Calculated properties

Q: What does r2SCAN+U give for the (110) inverse trirutile Cr₂WO₆ surface (O (out of 3 O) termination above 2 O (out of 3 O) and Cr₄W₂O₆)?
A: The specific surface energy is 1.29 J/m².

Task: estimate the r2SCAN with HSE06 band edges result for Ge incorporated on the B sublattice in triclinic samarium borate (2i site at (0.02, 0.79, 0.24)) (remark: further charges may be stable).
Answer: zero-phonon energy for hole capture at a centre of charge 0 3.63 eV, relaxation energy for hole capture in charge state 0 2.27 eV, average vibrational quantum for hole capture by a center of charge 0 41 meV, Huang–Rhys factor (lower bound) for hole capture in the 0 charge state 54.9, classical hole capture barrier (q = 0) 0.21 eV and photoluminescence peak energy for radiative recombination of a valence-band hole with the defect in charge state 0 1.36 eV